First-principles data

bare CoSi2(111), ending in a Si-Co-Si trilayer, surface Si atom (bonded to 3 Co and 2 Si, and to Si of the adsorbate; level with the adsorbate-free surface's top heavy atom) beside intact adsorbed SiH2, coverage 0.91 per nm²; r²SCAN+rVV10; shortest Si–Co bond 2.23 Å; length of the longest silicon–cobalt bond 2.35 Å; minimum Si–Si bond length 2.58 Å; longest Si–Si bond length 2.61 Å; bond distance r(Si–Si) to the adsorbate 2.37 Å